Ge solute in TiC (titanium carbide) [Fm-3m, no. 225] (chemical potentials bounded by the elemental phases or spontaneous vacancy formation, competing compounds not considered) was studied in r²SCAN (remark: this method missed its lab check), where its Q (V_C mechanism, equilibrium, Ti-rich, from the most stable site) equals 2.55 eV and its C-rich equilibrium activation enthalpy of diffusion via V_C, with its most stable site as the zero of energy equals 3.36 eV. Bi solute in MoC (molybdenum monocarbide) [P-6m2, no. 187] (chemical potentials bounded by the elemental phases or spontaneous vacancy formation, competing compounds not considered) was studied in PBEsol on r2SCAN geometries (remark: the same calculation in r2SCAN missed its lab check), where its Q (V_C mechanism, equilibrium, Mo-rich, from the most stable site) equals 6.77 eV and its C-rich equilibrium activation enthalpy of diffusion via V_C, with its most stable site as the zero of energy equals 8.12 eV.